Calculated properties

[PBE] Mn2AlO4 (Imma), +1.5% biaxial strain in the (001) plane: longest Mn–neighbour distance in the first coordination sphere = 2.189 Å, strain perpendicular to the (001) plane = -1.318 %
[rev-vdW-DF2] manganese diiodide (C2/m), +1.2% uniaxial strain along [010]: longest Mn–neighbour distance in the first coordination sphere = 2.888 Å, mean strain normal to the load axis = -0.314 %
[PBEsol] MoMn5Ir2 (Amm2): longest Mn–neighbour distance in the first coordination sphere = 2.771 Å
[PBEsol] CrMn2Ni3P3 (Amm2), -1% biaxial strain in the (010) plane: longest Mn–neighbour distance in the first coordination sphere = 2.657 Å, strain perpendicular to the (010) plane = 1.443 %
[PBEsol] Mn2CoNi (Pmmm): longest Mn–neighbour distance in the first coordination sphere = 2.492 Å
[PBEsol] Mn4NiZn5 (Cmmm): longest Mn–neighbour distance in the first coordination sphere = 2.996 Å
[PBE] MnCu2 (Pnma), +1.5% uniaxial strain along [100]: longest Mn–neighbour distance in the first coordination sphere = 2.663 Å, mean strain normal to the load axis = -0.502 %
[PBEsol] MnCoPdNi (Pmm2), +1% biaxial strain in the (010) plane: longest Mn–neighbour distance in the first coordination sphere = 2.829 Å, strain perpendicular to the (010) plane = -1.215 %
[PBEsol] V3Mn3Sn2 (Amm2), -1.6% biaxial strain in the (001) plane: longest Mn–neighbour distance in the first coordination sphere = 2.758 Å, strain perpendicular to the (001) plane = 1.683 %
[PBE] MnFePtNi (Pmm2), -1.5% biaxial strain in the (001) plane: longest Mn–neighbour distance in the first coordination sphere = 2.864 Å, strain perpendicular to the (001) plane = 1.467 %
[PBE] ZrTaMn (Imma), -1% biaxial strain in the (010) plane: longest Mn–neighbour distance in the first coordination sphere = 3.235 Å, strain perpendicular to the (010) plane = 0.945 %
[PBE] AuCuMn2Sb2 (Cm), +1% uniaxial strain along [001]: longest Mn–neighbour distance in the first coordination sphere = 3.284 Å, mean strain normal to the load axis = -0.378 %
[PBE] Mn2IrCu (Pmmm), +2.4% uniaxial strain along [100]: longest Mn–neighbour distance in the first coordination sphere = 2.790 Å, mean strain normal to the load axis = -0.523 %
[PBE] ScMnCo (Amm2) (remark: doubtful): longest Mn–neighbour distance in the first coordination sphere = 2.518 Å
[PBEsol] MnFe5 (P2/m), -1% biaxial strain in the (010) plane: longest Mn–neighbour distance in the first coordination sphere = 2.416 Å, strain perpendicular to the (010) plane = 0.698 %
[PBE] Ta2VMn (P2/m), -2% biaxial strain in the (001) plane: longest Mn–neighbour distance in the first coordination sphere = 3.206 Å, strain perpendicular to the (001) plane = 2.491 %